Simulation summary

Formula, Space group, Case, Functional, Remark, Result
copper zinc oxide (CuZn5O6), "P3m1, No. 156", [11-20]–[0001] shear strain: +2.25%, WC, doubtful, density of states within about 0.4 eV of the Fermi energy 0.250 states/eV per atom
GaAlNP, P3m1, -, PET-OMat-S (machine-learned potential), without LO-TO splitting, highest phonon wavenumber at q = 0 (without LO–TO splitting) 646 cm^-1
ZrTi5 intermetallic, "P-6m2, No. 187", under 5 GPa, WC, -, atomic volume 17.0 Å3/atom
mercury zinc sulfide (HgZnS2), "P3m1, No. 156", biaxially strained by +2% in the (11-20) plane, PET-OMat-S (machine-learned potential), -, strain energy 5.806 meV per atom; mean in-plane normal stress in the tension-positive convention 1.965 GPa
GeBi3SbS7, "P3m1, No. 156", -, rVV10, -, atomic volume 25.5 Å3/atom
scandium lead tin oxide (Sc2PbSnO6), "R3, No. 146", -, DFT-PBEsol, -, softest optical mode frequency at q = 0 (negative if unstable) 82.37 cm^-1
Cs2LiLuCl6, Fm-3m, -, DFT-PBE, -, atomic volume 29.1 Å3/atom
PbGa intermetallic, "R-3m, No. 166", -, PET-MAD-S 1.6 (machine-learned potential), -, relative energy vs. the I-4m2 polymorph 7.22 meV per atom
NbSi2C3, "P3m1, No. 156", -, vdW-DF2, doubtful: it includes the strain energy of another functional's geometry, heat of formation 0.50 eV per atom
vanadium tin sulfide (VSnS4), -, "two-dimensional (2D) nanosheet, -2% in-plane uniaxial strain perpendicular to the shortest lattice vector", DFT-PBEsol, -, in-plane strain perpendicular to the loading direction 0.603 %
AgCu2Ga intermetallic, "P4/mmm, No. 123", biaxially strained by +3% in the (001) plane, DFT (LDA), -, density of states within about 0.2 eV of the Fermi energy 0.286 states/eV per atom; mean Fermi velocity ⟨v_F⟩ 10.47 10⁵ m/s
HfZrGe2O8, "P2, No. 3", -, r2SCAN0, -, calculated E_gap 6.26 eV